Simulation summary

Within DFT-LDA, SrZn2AlSi [Imm2] (lattice parameters set to CaZn2AlSi values) is found to have an average DOS within approximately ±0.2 eV of the Fermi level of 0.187 states/eV per atom. Gd2BiO2 [I4/mmm] (+0.5% uniaxial strain along [001]) was studied in HSE06 hybrid DFT, where its average DOS within approximately ±0.2 eV of the Fermi level equals 0.106 states/eV per atom, its near-EF spin polarization equals -1.53 %, its largest local spin magnetic moment μ_spin equals 6.932 μB, its strain energy Es equals 0.148 meV/atom and its σ (uniaxial, tension positive) equals 0.473 GPa. Al3NPSb [P3m1] was studied in DFT-LDA (remark: doubtful), where its average DOS within approximately ±0.2 eV of the Fermi level equals 0.235 states/eV per atom. Co4Ni [Immm] (+2.4% biaxial strain in (100), no Poisson relaxation) was studied in DFT-LDA, where its average DOS within approximately ±0.2 eV of the Fermi level equals 1.245 states/eV per atom, its near-EF spin polarization equals -73.73 % and its largest local spin magnetic moment μ_spin equals 1.643 μB. LaCuAl3 [I4mm] was studied in SOGGA, where its average DOS within approximately ±0.2 eV of the Fermi level equals 0.275 states/eV per atom, its direction-averaged Drude plasma frequency equals 4.269 eV, its in-plane Drude plasma frequency equals 4.500 eV, its c-axis unscreened plasma energy equals 3.764 eV, its orientationally averaged ρλ figure of merit equals 20.02 10⁻¹⁶ Ω m² and its product of resistivity and electron mean free path in the ab plane equals 18.57 10⁻¹⁶ Ω m². Sc4SbGaN2 [P-6m2] was studied in r2SCAN meta-GGA, where its average DOS within approximately ±0.2 eV of the Fermi level equals 0.440 states/eV per atom. YZr2N3 [I4/mmm] was studied in HSE06 hybrid DFT, where its average DOS within approximately ±0.2 eV of the Fermi level equals 0.201 states/eV per atom. ZrRhAuZn [I-4m2] was studied in HSE06 hybrid DFT (remark: doubtful: the average over energy may be far from the value at the Fermi level itself, and can even change the other way), where its average DOS within approximately ±0.2 eV of the Fermi level equals 0.198 states/eV per atom. Ba2N2I [C2/c] (on the lattice of Ba2N2Br) was studied in r2SCAN meta-GGA, where its average DOS within approximately ±0.2 eV of the Fermi level equals 0.430 states/eV per atom. Ag6InSn [Fm-3m] was studied in rev-vdW-DF2, where its average DOS within approximately ±0.2 eV of the Fermi level equals 0.301 states/eV per atom. AuCd [Pnma] was studied in DFT (PBEsol), where its average DOS within approximately ±0.2 eV of the Fermi level equals 0.275 states/eV per atom. Ba2Zn4AlGaIn2 [Amm2] was studied in BEEF-vdW, where its average DOS within approximately ±0.2 eV of the Fermi level equals 0.455 states/eV per atom. anti-CdI2-type dititanium oxide was studied in GFN1-xTB (tight binding), where its average DOS within approximately ±0.2 eV of the Fermi level equals 2.302 states/eV per atom and its Fermi-surface average of vF equals 0.797 10⁵ m/s. NbTi3N4 [Pmmm] was studied in r2SCAN+SOC, where its average DOS within approximately ±0.2 eV of the Fermi level equals 0.399 states/eV per atom. Pt6GaSb [Fm-3m] was studied in HSE06 hybrid DFT, where its average DOS within approximately ±0.2 eV of the Fermi level equals 0.310 states/eV per atom. Nb5Mo [Cmmm] was studied in TM, where its average DOS within approximately ±0.2 eV of the Fermi level equals 1.266 states/eV per atom.